Simulation summary

Ca2AuBi [Fm-3m], (110) surface, 7.9 Å film by LAK (remark: doubtful) → work function 3.27 eV
tetragonal intermetallic Mg$_2$NbPd$_3$ [P4/mmm, #123], (110) slab, 8.2 Å thick film by SG4 → work function 4.11 eV
rock-salt gallium monotelluride, (110) slab, 8.2 Å thick film by DFT-r2SCAN (remark: doubtful) → work function 4.72 eV
tetragonal intermetallic BaAu$_2$Sn$_2$ [P4/nmm, #129], (100) slab, 7.1 Å thick film by DFT (LDA) → work function 3.65 eV
VO2 [P-1], (010) surface, 15.0 Å film by DFT-PBEsol → work function 4.77 eV [observed: VO2 (P21/c): work function = 4.81 eV]
orthorhombic intermetallic BaIn [Cmcm, #63], (010) slab, 18.7 Å thick film by DFT-PBEsol → work function 2.16 eV
tetragonal barium magnesium silver germanide BaMgAgGe$_2$ [I$\bar{4}$m2, #119], (100) slab, 9.0 Å thick film by HISS+SOC → work function 3.37 eV
rhombohedral intermetallic Ir$_3$Cu$_2$ [R$\bar{3}$m, #166], (10$\bar{1}$1) slab, 9.2 Å thick film by optB88-vdW → work function 5.37 eV